DFT results

With r²SCAN+rVV10, we obtain for MoO2Cl2 adsorbed on Rh (111), bare (0.99 nm² supercell) (remark: r2SCAN+rVV10's magnetism here may be an artefact) a shortest Mo–Rh distance between the molecule and the surface (Mo in the molecule, Rh in the surface) of 2.66 angstrom, a shortest Cl–Rh distance between the molecule and the surface (Cl in the molecule, Rh in the surface) of 2.37 angstrom, a shortest O–Rh distance between the molecule and the surface (O in the molecule, Rh in the surface) of 2.08 angstrom, a maximum Mo-Cl bond elongation upon adsorption of 10 % and a Bader charge of the adsorbate of -0.57 e.